Calculated properties

Calculations on CoBaP₂O₇ (No. 2) (at 300 K) with r2SCAN+U yield a v_median of heat carriers along the axis of largest κ of 1.9 km/s and a median lifetime of phonons carrying heat along the best-conducting direction of 4.8 ps.

With r2SCAN meta-GGA, we obtain for Ge2B2O5 (P1) (at 600 K) a median v_g of heat-carrying phonons along the direction of lowest κ of 1.7 km/s and a median phonon scattering time for heat-carrying modes in the direction of poorest heat conduction of 6.8 ps.

With r2SCAN+rVV10, we obtain for MgKSb (No. 129) (at 300 K) a v_median of heat carriers along the axis of largest κ of 1.6 km/s and a median lifetime of phonons carrying heat along the best-conducting direction of 16 ps.

With r2SCAN meta-GGA, we obtain for LaOSe (Cmce) (at 300 K) a median v_g of heat-carrying phonons along the direction of lowest κ of 1.9 km/s and a median phonon scattering time for heat-carrying modes in the direction of poorest heat conduction of 15 ps.

With r2SCAN+rVV10, we obtain for SmBr3 (Cmcm) (at 600 K) a median v_g of heat-carrying phonons along the direction of lowest κ of 1.0 km/s and a median phonon scattering time for heat-carrying modes in the direction of poorest heat conduction of 13 ps.

Calculations on CoCrSe2 (Pmm2) (at 300 K) with r2SCAN+rVV10 yield a v_median of heat carriers along the axis of largest κ of 1.9 km/s and a median lifetime of phonons carrying heat along the best-conducting direction of 28 ps.

With r2SCAN+U, we obtain for FeLiSi₂O₆ (No. 14) (at 300 K) a v_median of heat carriers along the axis of largest κ of 3.0 km/s and a median lifetime of phonons carrying heat along the best-conducting direction of 2.4 ps.

With r2SCAN+rVV10, we obtain for HoCsSiS₄ (No. 19) (at 300 K) a median v_g of heat-carrying phonons along the direction of lowest κ of 1.1 km/s and a median phonon scattering time for heat-carrying modes in the direction of poorest heat conduction of 14 ps.

With r2SCAN+rVV10, we obtain for PaCsOS₂ (No. 11) (at 300 K) a median v_g of heat-carrying phonons along the direction of lowest κ of 0.81 km/s and a median phonon scattering time for heat-carrying modes in the direction of poorest heat conduction of 9.1 ps.

With r2SCAN+rVV10, we obtain for ordered Hg₀.₅Cd₀.₅Te (No. 62) (at 300 K) a median v_g of heat-carrying phonons along the direction of lowest κ of 0.61 km/s and a median phonon scattering time for heat-carrying modes in the direction of poorest heat conduction of 5.5 ps.

Calculations on AlTa₃C₂ MAX phase (at 300 K) with r2SCAN meta-GGA yield a median v_g of heat-carrying phonons along the direction of lowest κ of 2.1 km/s and a median phonon scattering time for heat-carrying modes in the direction of poorest heat conduction of 66 ps.

With r2SCAN meta-GGA, we obtain for SnNd₂S₅ (No. 55) (at 300 K) a median v_g of heat-carrying phonons along the direction of lowest κ of 1.7 km/s and a median phonon scattering time for heat-carrying modes in the direction of poorest heat conduction of 7.0 ps.

Calculations on TmSeO₃Cl (No. 62) (at 300 K) with r2SCAN meta-GGA yield a median v_g of heat-carrying phonons along the direction of lowest κ of 1.4 km/s and a median phonon scattering time for heat-carrying modes in the direction of poorest heat conduction of 10 ps.

With r2SCAN meta-GGA, we obtain for alpha-Zr₂N₂S (at 300 K) a median v_g of heat-carrying phonons along the direction of lowest κ of 2.4 km/s and a median phonon scattering time for heat-carrying modes in the direction of poorest heat conduction of 12 ps.

Calculations on BaAu2(SO4)4 (C2/m) (at 600 K) with r2SCAN meta-GGA yield a median v_g of heat-carrying phonons along the direction of lowest κ of 0.88 km/s and a median phonon scattering time for heat-carrying modes in the direction of poorest heat conduction of 2.9 ps.

With r2SCAN+rVV10, we obtain for SiTeS (P21/c) (at 600 K) a v_median of heat carriers along the axis of largest κ of 1.5 km/s and a median lifetime of phonons carrying heat along the best-conducting direction of 5.6 ps.